Computed values

LDA on r²SCAN+rVV10 geometries gives a (0001)-cut slab of B4 (wurtzite, P63mc) ZnO with 7 cationic layers and vacuum on both sides (2×2 cell, with 2 × (OH⁻ added on the positive face and H⁺ added on the negative face), doped with 1 Ga for Zn and 1 N for O per 36 Å² cell, dopants in the outermost cation layer at the polarization's negative face) (remark: not checked against measurements) a solution energy (taking up β-Ga2O3 and NH3 and giving off wurtzite ZnO and H2O) of 0.166 eV per Ga.

LDA on r²SCAN+rVV10 geometries gives a free-standing (001) film of 6 cation layers cut from monoclinic (P21/c) ZrO2 (2×1 cell, bare, doped with 2 Ga for Zr and 1 O vacancy per 54 Å² cell, dopants in the second cation layer) (remark: not checked against measurements; the doped film is only metastable) a Ga incorporation energy per Ga (β-Ga2O3 in, monoclinic ZrO2 out) of 0.732 eV per Ga and a ΔE_vac(doped) − ΔE_vac(undoped) with ΔE_vac taken as dopant-side face minus far face of 0.32 eV.